## Ga5As3Se3 (Cm)
r2SCAN meta-GGA results
ΔH_f: -0.55 eV per atom